DFT results

## an O vacancy with added 2 H near the interface of amorphous SiO2 on amorphous InGaZnO4 (model 2), 0.5 Å into the amorphous SiO2 from interface 2
r2SCAN meta-GGA results
remark: one site in one model; includes a wider rearrangement of the stack; not checked against measurements
E_B (bound if positive) relative to 2 separate interstitial H atoms at 5.0 Å in a-SiO2, for E_F = E_CBM(a-InGaZnO4): 2.29 eV